isolated neutral Na–Bi atom pair, lowest electronic state found, classical scattering by the repulsive part of the potential, by centre-of-mass energy by scalar-relativistic LDA (remark: not checked against measurements) → momentum-transfer cross section (at 100 eV) 3.95 Å², momentum-transfer cross section (at 300 eV) 2.41 Å², momentum-transfer cross section (at 1000 eV) 1.23 Å², momentum-transfer cross section (at 3000 eV) 0.610 Å²
otherwise H-covered Si(110), band of the bend of SiH bonded to three Si (4 modes per cell) at the reacting site after the step SiH2Cl2(g) → SiH2Cl* + Cl* (at two bonded surface atoms (bare Ge and bare Ge)), 1.3 nm² cell by rev-vdW-DF2 (remark: not checked against measurements; the product may have lower forms) → infrared intensity (per cell, field normal to the surface) 2.9 km/mol
SiHI adsorbed on CoSi2(110) exposing both Co and Si atoms by rev-vdW-DF2 → shortest bond from adsorbate Si to surface Co 2.31 Å, shortest bond from adsorbate Si to surface Si 2.46 Å, shortest bond from adsorbate I to surface Co 2.63 Å, Si-H bond length within the adsorbate 1.50 Å, Si-I bond length within the adsorbate 2.71 Å
bare α-MoO3(010), recoil ejection of O from the surface, kick along the outward normal to the O atom, which has 1 O-Mo bond to the surface and is outermost, 1.29 nm² cell at 0 K, one trajectory after a recoil of 7.439 eV by r2SCAN molecular dynamics → kinetic energy of the O along the normal (at 6.2 fs) 4.37 eV, kinetic energy of the O along the normal (at 14.95 fs) 2.01 eV, kinetic energy of the O along the normal (at 28.15 fs) 0.85 eV, kinetic energy of the O along the normal (at 45.93 fs) 0.46 eV
TaRuP in Pnma, No. 62, r2SCAN structure, axes b < a < c by LAK + Boltzmann transport with a constant relaxation time (remark: the same calculation in r2SCAN missed its lab check on Hall coefficients for a constant mean free path; a component's sign depends on the scattering that is assumed; so anisotropic that a polycrystal's value can lie far from the mean) → ordinary weak-field Hall coefficient at 295 K (negative if electron-like) (field along a) -2.00 ×10⁻¹⁰ m³/C, ordinary weak-field Hall coefficient at 295 K (negative if electron-like) (field along b) -8.62 ×10⁻¹⁰ m³/C, ordinary weak-field Hall coefficient at 295 K (negative if electron-like) (field along c) -14.3 ×10⁻¹⁰ m³/C, ordinary weak-field Hall coefficient at 295 K (negative if electron-like) (averaged over directions) -8.29 ×10⁻¹⁰ m³/C
low-density amorphous InGaZnO4 (5.24 g/cm³), Zn atom (bonded to 3 O; 3.17 Å from the defect) at an O vacancy holding one H (charge +1; as H on metal; the missing O was bonded to 2 Ga and 1 Zn; nearest metals Ga at 1.9 Å, Zn at 2.7 Å, Ga at 3.1 Å, Zn at 3.2 Å and Ga at 3.3 Å) by LAK on r2SCAN geometries (remark: such values missed their lab check; a learned potential made the glass) → quadrupole coupling C_Q of ⁶⁷Zn 48.3 MHz
a-HfO2 with a surface OH coverage of 6.7 per nm², reaction MoCl5 → MoCl4* + Cl* at a full inhibitor layer of ethanol (bound by EtOH + OH* → C2H5O* + H2O; 5.9 per nm²), less one molecule per cell,, 1.19 nm² cell, gas at 10 Pa by transition-state theory on r2SCAN+rVV10 (remark: not checked against measurements; in the adsorbed product the ligand only bridges to the surface; its electronic state is in doubt; one patch of a glass that a learned potential made; other bonds change too; the product can fall back, so it assumes a further step that takes 1 s; with estimated vibrations) → log10 of the net rate per site in s⁻¹, ignoring competing reactions (250 °C) -13.1, log10 of the net rate per site in s⁻¹, ignoring competing reactions (400 °C) -10.7, log10 of the net rate per site in s⁻¹, ignoring competing reactions (550 °C) -10.4
5-layer stack of BN in Ab Bc Ca Ab Ca stacking, sites lettered from the bottom, anions in capitals by r2SCAN+rVV10 (remark: not checked against measurements) → valence band maximum relative to the vacuum above (at K) -5.845 eV, share of the valence band maximum on layer 1 from the bottom 100 %, share of the valence band maximum on layer 2 from the bottom 0.00 %, share of the valence band maximum on layer 3 from the bottom 0.00 %, share of the valence band maximum on layer 4 from the bottom 0.00 %, share of the valence band maximum on layer 5 from the bottom 0.00 %
anatase (TiO2), point defect Sn_{Ti}, charge +1, spin 1/2, about C2v symmetry, nucleus: O with 3 Ti at 1.92 to 1.99 Å, 2.71 Å from the atom with the most spin, mean of 4 alike by r2SCAN on HSE06 geometries → net spin on the atom (in its Voronoi cell) 0.055 electrons
Si0.5Ge0.5(100)-2×1 with one Cl saturating the dangling bond of each dimer atom, etch step (*Si)GeCl3 → *SiCl + GeCl2(g) (GeCl2 leaving; once the site has reacted with 2 HCl), at the Ge that starts bonded to Cl at 2.15, Cl at 2.16, Cl at 2.16 and Si at 2.45 Å, whose 2.16 Å bond breaks, whose 2.45 Å bond breaks, 1.22 nm² cell by HSE06-D3(BJ)//r2SCAN+rVV10 (remark: includes the strain of a crowded layer; its k-points omit Γ, so the gap may be too wide; one random arrangement of the alloy) → calculated gap of the thin slab with its surface states (before the step) 2.05 eV, highest occupied level of the slab (before the step, relative to vacuum) -6.65 eV, lowest unoccupied level of the slab (before the step, relative to vacuum) -4.60 eV, calculated gap of the thin slab with its surface states (at the transition state) 1.81 eV
gas-phase reaction SbMe2(NHMe) → SbMe2 + NHMe by PBE0-D3(BJ) (remark: not checked against measurements) → bond dissociation enthalpy at 298 K 235.8 kJ/mol, reaction entropy at 298 K and 1 bar 172 J/(mol K)
the reaction Al(CH3)2* + MoBr4* → Al(CH3)2Br* + MoBr3* on Mo(110) by optB88-vdW//rev-vdW-DF2 (remark: the same calculation in rev-vdW-DF2 missed its lab check; only an estimate, as no saddle converged; a reactant or product has no intact minimum) → activation barrier from the separately adsorbed reactants 0.79 eV
gaseous GeHCl, name: chlorogermylene by ωB97M-V//ωB97X-D3(BJ) → vertical ionization energy 9.64 eV
[Ru(SO4)(H2O)5] species in an aqueous medium, octahedral, singlet, ligand bound by 1 sulfuryl O; ligand, in any protonation state: sulfate by B3LYP-D4/C-PCM with no outer waters (remark: a structure keeps a stray imaginary mode) → O-H bond length of the most positive H 0.972 Å, zero-point energy 379.5 kJ/mol, coordination number of Ru 6
amorphous In-Ga-O with In:Ga = 3:1, In atom (bonded to 5 O and 1 H; to 6 O without the defect; 2.01 Å from the defect) at an O vacancy holding one H (charge +1; as H on metal; the missing O was bonded to 1 In and 2 Ga; nearest metals Ga at 1.7 Å, In at 2.2 Å, Ga at 2.4 Å, Ga at 2.7 Å and Ga at 3.5 Å) by DFT-r2SCAN (remark: such values missed their lab check, which had only other elements; a learned potential made the glass) → quadrupole coupling C_Q of ¹¹⁵In 136 MHz, field-gradient asymmetry η 0.52
CH3NC(CH3)N on the Sc/Si-terminated ScSi(010) surface (c < a < b setting) by rev-vdW-DF2 (remark: the program warned about an electronic state) → net Bader charge on the adsorbate -1.25 e, work function change on adsorption (one adsorbate per 1.16 nm²) 0.17 eV, highest harmonic wavenumber of the adsorbate 3052 cm-1
O vacancy near the amorphous Al2O3/amorphous In3GaZn2O8 interface, 0.1 Å into the amorphous In3GaZn2O8 from interface 1, at a site bonded to 1 Al + 1 Ga + 1 In by DFT-HSE06 (remark: one site in one model; one charge is only metastable; a lower structure may be missing; this method missed its lab check; includes rebonding) → vertical level above valence band of amorphous In3GaZn2O8 (charge +1 to +2) 1.15 eV, relaxation energy after the vertical transition (charge +1 to +2) 2.49 eV, mass-weighted displacement ΔQ between the charge states (+2/+1) 18.9 amu^½ Å
fluorinated monoclinic ZrO2(001), with 7.5 bridging F per nm², recoil ejection of F from the surface, kick along the outward normal to the F atom, which has 2 F-Zr bonds to the surface and is outermost, 1.07 nm² cell at 0 K, one trajectory after a recoil of 8.43 eV by r2SCAN molecular dynamics (remark: the fragment may still share charge with the slab where its flight was stopped) → gain in potential energy (at 56.61 fs) 5.98 eV
clean Pt(111) surface, one impact of a neutral 6.8 eV Xe atom, incident at 30° from the normal, on a line that passes 0.92 Å from Pt at the top and 1.86 Å from Pt at the top, slab at 0 K, depths below the host's highest atom, negative above it by r2SCAN molecular dynamics (remark: one trajectory, not a mean) → depth of the projectile (at 1.3 fs) -4.36 Å, depth of the projectile (at 24.1 fs) -3.74 Å, depth of the projectile (at 44.5 fs) -3.17 Å, depth of the projectile (at 65.2 fs) -2.61 Å, depth of the projectile (at 86.9 fs) -2.07 Å, depth of the projectile (at 113.9 fs) -1.66 Å
Ca3Au in Pnma, No. 62, r2SCAN structure, axes c < a < b by r2SCAN + spin-orbit coupling → mean Fermi velocity 3.17 ×10⁵ m/s
cleavage of adsorbed SiHOCH(CH2N(CH3)2)(CH3) into surface-bound 1-dimethylamino-2-propoxide and SiH on the silicon-terminated (111) face of NiSi2, dmap: 1-dimethylamino-2-propoxide by r2SCAN+rVV10//rev-vdW-DF2 (remark: the same calculation in rev-vdW-DF2 missed its lab check) → activation barrier from the adsorbed reactant 0.20 eV
quartz (SiO2) in P3221, No. 154, Vac_{Si}–F_{O} center, charge -2, spin 1/2, about C1 symmetry, nucleus: Si with 4 O at 1.60 to 1.65 Å, 1.6 Å from the atom with the most spin by r2SCAN on HSE06 geometries (remark: HSE06, which gave the structure, may spread the hole too far) → net spin on the atom (in its Voronoi cell) 0.003 electrons
CoAl in Pm-3m, No. 221, free-standing 1 nm thick (110) film, 5 atomic layers, 300 K, current along [001] by r2SCAN on rescaled PBEsol geometries (remark: not checked against measurements) → ballistic conductance per width 10.6 G₀/nm, ballistic conductance per cross-sectional area 0.826 ×10¹⁵ S/m², ratio to the bulk's ballistic conductance per area 1.99, ratio to the bulk's conductivity (at the same constant relaxation time) 1.53
Sb substituting for Cu at the Σ5 (210)[001] symmetric tilt grain boundary in fcc Cu, one Sb atom per 0.14 nm² of boundary, pulled along its normal at 0 K with the lateral lattice held, 30-site bicrystal 3.6 Å across at its narrowest with boundaries 12 Å apart by DFT-PBEsol (remark: not checked against measurements; usually a few % past an instability) → ideal tensile strength (the highest normal stress) 15.1 GPa